Calculated properties

* triclinic As3PNb4O16 in P1: DFT (PBEsol) average distance d_avg from P to the 3 nearest atoms 1.681 angstrom
* Sb4As2PNF2 in Cm: DFT (PBE) average distance d_avg from P to the 3 nearest atoms 2.583 angstrom, average distance d_avg from N to the 3 nearest atoms 2.174 angstrom
* AsP3Nb4O16 in P1: DFT (PBEsol) average distance d_avg from P to the 3 nearest atoms 1.704 angstrom